heavily doped InSb (F-43m) with 6.25% substitution of In by Mg ([Mg] = 9.0×10²⁰ cm⁻³), periodic impurity array (q = 0), undoped r2SCAN+rVV10 latt. params., w/o SOC; LAK on r2SCAN geometries (remark: the same calculation in HSE06 missed its lab check); Burstein–Moss shift of the undoped host at the same hole concentration in the rigid-band approximation 0.600 eV; optical effective mass m*_opt (undoped host, rigid bands, same hole concentration) 0.405 m₀; unscreened plasma energy of the undoped host in the rigid-band approximation at the same hole concentration 1.75 eV
Zn2SnO4 (P4122) doped to 1.5×10²¹ cm⁻³ with Mo on the Zn sublattice (6.25% of sites), ordered neutral dopants, site CN = 6 (O neighbors), undoped-host lattice (r2SCAN), w/o SOC; HSE06 on r2SCAN geometries (remark: this method missed its lab check); Burstein–Moss shift of the undoped host at the same electron concentration in the rigid-band approximation 1.384 eV; optical effective mass of the undoped host in the rigid-band approximation at the same electron concentration 0.454 m₀; unscreened plasmon energy of the undoped host at matched electron density in the rigid-band approximation (RBA) 2.17 eV